Formula	Symmetry	Case	Method	Remark	Result
Co15ReFe16	Fm-3m	-	PBEsol	-	density of states N(E) averaged over approximately EF ± 0.4 eV 0.954 states/eV per atom; spin polarization ratio near the Fermi energy -52.79 %; maximum atom-resolved spin moment 2.778 μB
Hf2ZrPt3Al3	Amm2	-	rev-vdW-DF2	doubtful: the cells may differ in a second way, such as a distortion that only some of them made, so their differences needn't come from the stated change	density of states N(E) averaged over approximately EF ± 0.4 eV 0.592 states/eV per atom
Mg4As3	I-43d	Ag_Mg, on 1 of 16 sublattice sites	PBEsol	-	density of states N(E) averaged over approximately EF ± 0.4 eV 0.116 states/eV per atom
Mn3Co4Pt	P4mm	Vac_Co⁰ (next to 4 Co and 8 Mn), cell size N_atoms = 32	PBEsol	doubtful	density of states N(E) averaged over approximately EF ± 0.4 eV 1.368 states/eV per atom; spin polarization ratio near the Fermi energy -15.81 %; net spin magnetization integrated over the cell 9.399 μB; maximum atom-resolved spin moment 1.885 μB
Nb3WO6	P1	H_i⁰, cell size N_atoms = 30	HSEsol	doubtful: the cells may differ in a second way, such as a distortion that only some of them made, so their differences needn't come from the stated change	density of states N(E) averaged over approximately EF ± 0.4 eV 0.188 states/eV per atom
La2Cu2O5	Pbam	-	PBEsol	-	density of states N(E) averaged over approximately EF ± 0.4 eV 0.245 states/eV per atom
Mg14CuBi	P-6m2	-	MN15-L	-	density of states N(E) averaged over approximately EF ± 0.4 eV 0.345 states/eV per atom
ordered TiPtSe3.5Te0.5	Pm	-	HSE06	-	density of states N(E) averaged over approximately EF ± 0.4 eV 0.194 states/eV per atom
Ca2Co4Ge3P	P4mm	Ni substituting for Co (next to 2 Ge and 2 P), 12.5% Ni	r2SCAN+rVV10	-	density of states N(E) averaged over approximately EF ± 0.4 eV 0.463 states/eV per atom; spin polarization ratio near the Fermi energy 7.52 %; net spin magnetization integrated over the cell 2.374 μB; maximum atom-resolved spin moment 0.900 μB
HfTaGe	I4/mmm	-	HSEsol	-	density of states N(E) averaged over approximately EF ± 0.4 eV 0.334 states/eV per atom
Zr3Ge	I-4	Nb_Zr (13-fold site), 8.33% Nb doping	AM05	-	density of states N(E) averaged over approximately EF ± 0.4 eV 0.957 states/eV per atom
tungsten digermanide	Fmmm	-	TM	-	density of states N(E) averaged over approximately EF ± 0.4 eV 0.256 states/eV per atom
SrMg2PtGe	I4mm	Pt_i⁰, cell size N_atoms = 25	r2SCAN-L	-	density of states N(E) averaged over approximately EF ± 0.4 eV 0.437 states/eV per atom
Pt9ZnIn2	P4/mmm	Cd_In, on 1 of 4 sublattice sites	r2SCAN+SOC	-	density of states N(E) averaged over approximately EF ± 0.4 eV 0.740 states/eV per atom
Nb2Pt3S8Se2	P-3m1	-	rMS-RPBEl	-	density of states N(E) averaged over approximately EF ± 0.4 eV 0.336 states/eV per atom
Pt2Zn3Sn2	P63/mmc	-	optPBE-vdW	-	density of states N(E) averaged over approximately EF ± 0.4 eV 0.277 states/eV per atom